The Si_Ge defect in Y5Ge3 (space group #193) (1 in 12) was studied in HSE06, where its electronic DOS in a window of about ±0.4 eV centered on the Fermi energy equals 0.419 states/eV per atom.
AlY3C3 (space group #51) was studied in SOGGA, where its electronic DOS in a window of about ±0.4 eV centered on the Fermi energy equals 0.319 states/eV per atom.
BiInAu2Sn (space group #156) was studied in r²SCAN, where its electronic DOS in a window of about ±0.4 eV centered on the Fermi energy equals 0.385 states/eV per atom.
Within PBEsol, Co16Ir4AlTi3 (space group #215) is found to have an electronic DOS in a window of about ±0.4 eV centered on the Fermi energy of 1.268 states/eV per atom, a spin polarisation of the electronic states near the Fermi level of -53.93 %, a largest local spin magnetic moment μ_spin of 1.479 Bohr magnetons and a mixing enthalpy with respect to F-43m TiIrCo4 and F-43m AlIrCo4 of 1.575 meV per atom.